Formula  Case  Method  Remark  Bader partial charge q of the P reaction center in the transition state [e]  Bader partial charge q of the Ga reaction center in the transition state [e]  Bader partial charge q of the Bi reaction center in the transition state [e]  Bader partial charge q of the C reaction center in the transition state [e]
clean (110) surface of GaP  reaction Bi(CH3)3(g) → Bi(CH3)2* + CH3* (dissociative adsorption; Bi(CH3)2 goes to the P atom and CH3 to the Ga atom) at two bonded surface atoms (bare Ga and bare P), A<sub>cell</sub> = 1.25 nm²  r²SCAN+rVV10  charges from the smooth valence density  -0.89  0.94  1.16  -0.42